DFT results

Task: estimate the DFT-PBEsol result for NbW2C2N [Amm2].
Answer: average DOS within approximately ±0.2 eV of the Fermi level 0.139 states/eV per atom, arithmetic mean of the Voigt and Reuss shear moduli 264.0 GPa, isotropic Young's modulus in the Voigt–Reuss–Hill (VRH) scheme 642.9 GPa, polarization-averaged intraband plasma energy 2.332 eV, orientation-averaged ρλ product 37.94 10⁻¹⁶ Ω m² and νH 0.218

Task: estimate the LDA (VWN) result for ZnIr7 [Fm-3m, cubic] (remark: doubtful).
Answer: average DOS within approximately ±0.2 eV of the Fermi level 0.764 states/eV per atom

Q: What does DFT-r2SCAN give for IrNiCuAl3 [P4mm]?
A: The average DOS within approximately ±0.2 eV of the Fermi level is 0.206 states/eV per atom, the polarization-averaged intraband plasma energy is 4.547 eV, the basal-plane Drude plasma energy ħω_p is 5.079 eV, the Drude ħω_p (c-axis component) is 3.232 eV, the orientation-averaged ρλ product is 18.24 10⁻¹⁶ Ω m² and the ρλ figure of merit for basal-plane transport is 14.84 10⁻¹⁶ Ω m².

Q: What does LDA+SOC give for RuPt2 [I4/mmm]?
A: The average DOS within approximately ±0.2 eV of the Fermi level is 1.355 states/eV per atom and the ⟨vF⟩ is 3.644 10⁵ m/s.

Task: estimate the DFT (LDA) result for PbPt4 [I4/m, tetragonal].
Answer: average DOS within approximately ±0.2 eV of the Fermi level 0.774 states/eV per atom

Q: What does DFT-PBEsol give for Nb4N2SnS [P-6m2] (on the lattice of Nb4B2SnS)?
A: The average DOS within approximately ±0.2 eV of the Fermi level is 0.761 states/eV per atom.

Task: estimate the DFT (LDA) result for Ca3Si5 [P-62m].
Answer: average DOS within approximately ±0.2 eV of the Fermi level 0.417 states/eV per atom

Q: What does DFT-HSE06 give for AuCuY2 [Fm-3m, cubic]?
A: The average DOS within approximately ±0.2 eV of the Fermi level is 0.452 states/eV per atom and the ⟨vF⟩ is 5.821 10⁵ m/s.

Task: estimate the DFT-r2SCAN result for PdTeSe [Pmn2_1, orthorhombic].
Answer: average DOS within approximately ±0.2 eV of the Fermi level 0.484 states/eV per atom, polarization-averaged intraband plasma energy 3.672 eV and orientation-averaged ρλ product 19.40 10⁻¹⁶ Ω m²

Q: What does AM05 give for Ga5FeHf [P4/mmm, tetragonal]?
A: The average DOS within approximately ±0.2 eV of the Fermi level is 0.382 states/eV per atom.

Q: What does HSE03 give for Hf3ZrC4 [Pm-3m]?
A: The average DOS within approximately ±0.2 eV of the Fermi level is 0.069 states/eV per atom.

Task: estimate the PBEsol+SOC result for Al2Rh3Fe [P4/mmm, tetragonal] (uniaxially strained by -1.5% along [100]).
Answer: average DOS within approximately ±0.2 eV of the Fermi level 0.515 states/eV per atom, largest local magnetic moment (spin contribution) 3.118 Bohr magnetons and max. abs. orbital moment on a single atom 0.065 Bohr magnetons

Task: estimate the DFT-HSE06 result for Cu3SrBaO5 [Amm2, orthorhombic] (biaxial ε∥ = -2%, (001) plane).
Answer: average DOS within approximately ±0.2 eV of the Fermi level 0.117 states/eV per atom, strain energy -12.20 meV/atom and ⟨σ∥⟩ (tension positive) 3.113 GPa

Task: estimate the TM result for Au6PdMg [I4/mmm, tetragonal].
Answer: average DOS within approximately ±0.2 eV of the Fermi level 0.320 states/eV per atom

Q: What does BEEF-vdW give for RhPdZnGe [P4mm]?
A: The average DOS within approximately ±0.2 eV of the Fermi level is 0.552 states/eV per atom, the ⟨vF⟩ is 3.672 10⁵ m/s, the polarization-averaged intraband plasma energy is 4.193 eV, the basal-plane Drude plasma energy ħω_p is 4.584 eV, the Drude ħω_p (c-axis component) is 3.277 eV and the orientation-averaged ρλ product is 13.02 10⁻¹⁶ Ω m².

Task: estimate the DFT-PBEsol result for ordered Ta1.5Nb2.5Au [Amm2, orthorhombic].
Answer: average DOS within approximately ±0.2 eV of the Fermi level 0.920 states/eV per atom

Task: estimate the DFT-r2SCAN result for Ta2NbIr [P42/mmc].
Answer: average DOS within approximately ±0.2 eV of the Fermi level 0.416 states/eV per atom

Task: estimate the DFT-r2SCAN result for LaCdZnAl2 [I-4m2].
Answer: average DOS within approximately ±0.2 eV of the Fermi level 0.284 states/eV per atom, polarization-averaged intraband plasma energy 4.610 eV, basal-plane Drude plasma energy ħω_p 4.690 eV, Drude ħω_p (c-axis component) 4.447 eV, orientation-averaged ρλ product 19.28 10⁻¹⁶ Ω m² and ρλ figure of merit for basal-plane transport 19.67 10⁻¹⁶ Ω m²

Task: estimate the DFT-PBEsol result for titanium(II) selenide [P-6m2, hexagonal].
Answer: average DOS within approximately ±0.2 eV of the Fermi level 0.213 states/eV per atom and ⟨vF⟩ 2.214 10⁵ m/s

Q: What does DFT-HSE06 give for TiWN [P2/m, monoclinic] (in the unit cell of WMoN)?
A: The average DOS within approximately ±0.2 eV of the Fermi level is 0.441 states/eV per atom.

Q: What does MS-PBEl give for AuTa [P4/nmm, tetragonal] (in the unit cell of TaPt)?
A: The average DOS within approximately ±0.2 eV of the Fermi level is 0.869 states/eV per atom and the ⟨vF⟩ is 3.124 10⁵ m/s.

Task: estimate the mBEEF result for TaRuSi [Cmcm].
Answer: average DOS within approximately ±0.2 eV of the Fermi level 0.570 states/eV per atom

Task: estimate the DFT-r2SCAN result for iridium monoboride [I4_1md, tetragonal].
Answer: average DOS within approximately ±0.2 eV of the Fermi level 0.361 states/eV per atom, ⟨vF⟩ 3.640 10⁵ m/s, polarization-averaged intraband plasma energy 3.846 eV, Drude ħω_p (c-axis component) 4.811 eV, orientation-averaged ρλ product 15.90 10⁻¹⁶ Ω m² and ρλ figure of merit for basal-plane transport 19.43 10⁻¹⁶ Ω m²

Q: What does DFT-PBEsol give for CdEr3N [Pm-3m]?
A: The average DOS within approximately ±0.2 eV of the Fermi level is 3.196 states/eV per atom, the spin polarisation in the vicinity of the Fermi level is -66.79 % and the largest local magnetic moment (spin contribution) is 2.493 Bohr magnetons.

Q: What does HISS give for Ta2Cu [P21/m]?
A: The average DOS within approximately ±0.2 eV of the Fermi level is 0.575 states/eV per atom.

Q: What does DFT-HSE06 give for CaYTeSe [R3m]?
A: The average DOS within approximately ±0.2 eV of the Fermi level is 0.356 states/eV per atom and the ⟨vF⟩ is 6.288 10⁵ m/s.

Q: What does MVS give for Zn5Pt3 [Cmmm, orthorhombic]?
A: The average DOS within approximately ±0.2 eV of the Fermi level is 0.239 states/eV per atom.

Q: What does HSE12s give for Zr6N [P-31m, trigonal]?
A: The average DOS within approximately ±0.2 eV of the Fermi level is 0.587 states/eV per atom.

Task: estimate the MGGAC result for AuPdRhZr [Pmmm, orthorhombic].
Answer: average DOS within approximately ±0.2 eV of the Fermi level 0.232 states/eV per atom and ⟨vF⟩ 3.330 10⁵ m/s

Q: What does DFT-PBEsol give for Zr3HfC [Pm-3m, cubic]?
A: The average DOS within approximately ±0.2 eV of the Fermi level is 1.115 states/eV per atom, the arithmetic mean of the Voigt and Reuss shear moduli is 63.49 GPa, the isotropic Young's modulus in the Voigt–Reuss–Hill (VRH) scheme is 165.2 GPa, the stiffness matrix element C11 is 226.0 GPa, the stiffness matrix element C12 is 94.68 GPa and the stiffness matrix element C44 is 62.09 GPa.

Q: What does DFT-r2SCAN give for ordered Zr0.5Ti0.5Zn2 [F-43m, cubic] (biaxial ε∥ = +0.75%, (001) plane)?
A: The average DOS within approximately ±0.2 eV of the Fermi level is 0.384 states/eV per atom, the spin polarisation in the vicinity of the Fermi level is 11.37 %, the largest local magnetic moment (spin contribution) is 1.520 Bohr magnetons, the strain energy is 1.244 meV/atom and the ⟨σ∥⟩ (tension positive) is 1.675 GPa.

Q: What does DFT-HSE06 give for Zn2PdBa [R-3m, rhombohedral] (biaxial ε∥ = +3.6%, (0001) plane)?
A: The average DOS within approximately ±0.2 eV of the Fermi level is 0.450 states/eV per atom, the ⟨vF⟩ is 6.440 10⁵ m/s, the strain energy is 24.29 meV/atom and the ⟨σ∥⟩ (tension positive) is 4.168 GPa.